DFT results

DFT-r2SCAN predicts that a dangling bond of Ge3≡Ge• type near the Ge(001)/GeO2 interface (1.5 Å into the Ge from interface 2, total charge 0, reaction: Ge-H + H2O → Ge-OH + H2) (remark: one path at one site in one model; not checked against measurements) has an E_rel of the initial state (ref. charge-neutral passivated site alone and free H2O) of -0.20 eV and a transition state (TS) energy with the non-interacting neutral passivated defect and H2O gas molecule as the reference of 1.66 eV.
r2SCAN+rVV10 gives a Si dangling bond (backed by two Si and one Ge, a centre of the Pb family) near the interface of SiO2 on fully strained Si0.5Ge0.5(001) (a_∥ = a_Si) (0.9 Å into the Si0.5Ge0.5 from interface 1, total charge 0, reaction: Si-Cl + H2O → Si-OH + HCl) (remark: one path at one site in one model; not checked against measurements) an E_rel of the initial state (ref. charge-neutral passivated site alone and free H2O) of -0.14 eV, a transition state (TS) energy with the non-interacting neutral passivated defect and H2O gas molecule as the reference of 0.52 eV and a ΔE of the final state (reference: passivated site alone at q = 0 and free H2O) of 0.34 eV.